According to GGA-PBEsol, tetragonal intermetallic Fe3Pt2Co3 (#115) has a near-Fermi-level density of states (DOS, window half-width ≈ 0.2 eV) of 0.996 states/eV per atom, a spin polarization P close to the Fermi level of -57.64 % and a maximum spin magnetic moment on a single atom of 2.710 μB. At the WC level, tetragonal SiPt (#119) shows a near-Fermi-level density of states (DOS, window half-width ≈ 0.2 eV) of 0.465 states/eV per atom and an average v_F of 7.536 10⁵ m/s. At the r2SCAN meta-GGA level, NaSb (P4/mmm) (+2% biaxial strain in the (001) plane) shows a near-Fermi-level density of states (DOS, window half-width ≈ 0.2 eV) of 0.312 states/eV per atom and an average v_F of 11.80 10⁵ m/s. According to GGA-PBEsol, cubic NbN has a near-Fermi-level density of states (DOS, window half-width ≈ 0.2 eV) of 0.481 states/eV per atom and an average v_F of 8.447 10⁵ m/s. As measured, CoPd (phase not stated) has an ordered moment of 2 μB (for Co, neutron diffraction). According to GGA-PBE, L10 CoPd has a near-Fermi-level density of states (DOS, window half-width ≈ 0.2 eV) of 1.304 states/eV per atom, an average v_F of 3.116 10⁵ m/s, a spin polarization P close to the Fermi level of -78.23 % and a maximum spin magnetic moment on a single atom of 2.027 μB. According to DFT-LDA, rhombohedral InGaSe2Te (#160) has a near-Fermi-level density of states (DOS, window half-width ≈ 0.2 eV) of 0.295 states/eV per atom. According to GGA-PBE, hexagonal tantalum niobium carbide TaNbC2 (#187) (in the unit cell of TaNbN2) has a near-Fermi-level density of states (DOS, window half-width ≈ 0.2 eV) of 0.495 states/eV per atom and an average v_F of 4.568 10⁵ m/s. According to GGA-PBEsol, half-Heusler MgCuBi (F-43m) has a near-Fermi-level density of states (DOS, window half-width ≈ 0.2 eV) of 0.188 states/eV per atom, an average v_F of 8.050 10⁵ m/s, an orientationally averaged unscreened plasma frequency of 3.863 eV and a ρ_0λ averaged over transport directions of 27.09 10⁻¹⁶ Ω m². At the GGA-PBE level, orthorhombic titanium vanadium silicide TiVSi4 (#38) shows a near-Fermi-level density of states (DOS, window half-width ≈ 0.2 eV) of 0.503 states/eV per atom. At the GGA-PBE level, Ti2CdPb (Pmmm) (-0.75% biaxial strain in the (001) plane) shows a near-Fermi-level density of states (DOS, window half-width ≈ 0.2 eV) of 0.859 states/eV per atom, an average v_F of 2.995 10⁵ m/s, an elastic strain energy of 1.226 meV atom⁻¹ and a direction-averaged in-plane stress σ_ip (positive for tension) of -1.300 GPa. According to GGA-PBEsol, tetragonal TaSF2 (#123) (+2% (001) biaxial strain) has a near-Fermi-level density of states (DOS, window half-width ≈ 0.2 eV) of 0.487 states/eV per atom, an average v_F of 4.853 10⁵ m/s and a direction-averaged in-plane stress σ_ip (positive for tension) of 5.128 GPa. According to r²SCAN+rVV10, trigonal PbWS3Se (#156) has a near-Fermi-level density of states (DOS, window half-width ≈ 0.2 eV) of 0.635 states/eV per atom. At the r2SCAN meta-GGA level, tetragonal titanium tantalum niobium carbide TiTaNbC3 (#107) (+1% strain along the [110] axis, no transverse cell relaxation) shows a near-Fermi-level density of states (DOS, window half-width ≈ 0.2 eV) of 0.318 states/eV per atom, an elastic strain energy of 2.130 meV atom⁻¹ and a stress along the uniaxial loading direction (positive for tension) of 6.409 GPa. At the GGA-PBE level, HfTaSi4 (F222) (+1.2% shear strain between [100] and [010]) shows a near-Fermi-level density of states (DOS, window half-width ≈ 0.2 eV) of 0.230 states/eV per atom, an elastic strain energy of 0.751 meV atom⁻¹ and a shear stress of 1.305 GPa. At the GGA-PBE level, cubic calcium cobalt tungsten sulfide Ca2CoWS6 (#225) (P = 8 GPa) (remark: doubtful) shows a near-Fermi-level density of states (DOS, window half-width ≈ 0.2 eV) of 0.391 states/eV per atom and a spin polarization P close to the Fermi level of 26.85 %. According to GGA-PBEsol, monoclinic intermetallic Co5Ni (#10) (-0.75% (001) biaxial strain) has a near-Fermi-level density of states (DOS, window half-width ≈ 0.2 eV) of 1.083 states/eV per atom, a spin polarization P close to the Fermi level of -71.83 %, a maximum spin magnetic moment on a single atom of 1.638 μB and a direction-averaged in-plane stress σ_ip (positive for tension) of -4.077 GPa.